First-principles data

| Compound | Space group | Functional | Remark | Formation energy [eV per atom] | experiment |
|---|---|---|---|---|---|
| Pb3Zr2TiO9 | Pm | MACE-MPA-0 (machine-learned potential) | - | -2.54 | - |
| ZnSe | Fm-3m | PBE+D3(BJ) | - | -0.43 | ZnSe (zincblende, F-43m): formation enthalpy -163.2 kJ/mol (300 K) |
| ordered Sn0.375Si0.125Ge0.5 | #215 | PET-OMat-S (machine-learned potential) | - | 0.06 | - |
| Janus SnSSe | P3m1 | rVV10 | - | -0.39 | - |
| KSr2AsBr2 | #187 | SCAN | - | -1.83 | - |
| ordered TiGa0.25Al0.75 | #65 | DFT (PBEsol) | - | -0.44 | - |
| Ge3S2Se | #164 | optB88-vdW | - | -0.37 | - |
| MnFeNi2P2 | #31 | DFT-LDA | doubtful: it includes the strain energy of another functional's geometry | -0.56 | - |
| HfTiGe2Si2 | #22 | PET-OMat-S (machine-learned potential) | - | -0.43 | - |
| Ag4AuCuSn2 | #38 | PET-OMat-S (machine-learned potential) | - | 0.00 | - |
| mercuric sulfate | #216 | DFT (PBEsol) | - | -0.93 | HgSO4 (Pmn21): formation enthalpy -166.6 kcal/mol, or -1.204 eV/atom (291 K) |
| PbSn4S5 | I4/mmm | DFT (PBE) | - | -0.44 | - |
| ordered ZnSe0.5Te0.5 | #166 | MACE-MPA-0 (machine-learned potential) | - | -0.31 | - |
| Na3PAs2I2 | #42 | PBE+D4 | doubtful: it includes the strain energy of another functional's geometry | -0.54 | - |
| MoSSe | Imm2 | r2SCAN meta-GGA | doubtful: it includes the strain energy of another functional's geometry | -0.85 | - |
| Na3ScF2Br4 | I4/mmm | DFT (PBE) | - | -2.14 | - |